{"compound": "low-density non-crystalline InGaZnO₄ (mass density 5.53 g/cm³)", "system": "In atom (bonded to 5 O; 3.63 Å from the defect) at interstitial H (charge +1; as a hydroxyl; nearest metals Zn at 2.5 Å, In at 2.6 Å, In at 2.6 Å, In at 2.7 Å and Ga at 2.9 Å)", "method": "HSE06 on r²SCAN geometries", "remark": "such values missed their lab check, which had only other elements; a learned potential made the glass", "quadrupole coupling C_Q of ¹¹⁵In [MHz]": -125}